Simulation summary

1. TiCd2Sn in P4/mmm: PET-OMAD-S (machine-learned potential) volume per atom 19.5 Å³/atom
2. Li2SrTiO4 in I-42m: DFT (PBEsol) effective mass of electrons 2.51 m₀
3. La3YO in Pm-3m: DFT (r2SCAN) min. optical phonon freq. at Γ (imag. as negative) 87.72 1/cm
4. Pd2AgZn6 in P-62m: vdW-DF3-opt2 DOS near E_F (about ±0.2 eV) 0.284 states/eV per atom
5. MgNdCo2P2 in P-3m1: SevenNet-l3i5 (machine-learned potential) B_0 118 GPa
6. molybdenum difluoride dioxide (MoO2F2) in Pmc2_1: HSE06+BSE exciton binding energy (lowest direct state) 2.448 eV, spectral position of the lowest-energy bright exciton 3.885 eV
7. Sc4C3 in I-43d: DFT (PBEsol) theoretical E_g^dir 0.189 eV
8. Bi2Si2O7 in C2/m: DFT (PBEsol) volume per atom 13.9 Å³/atom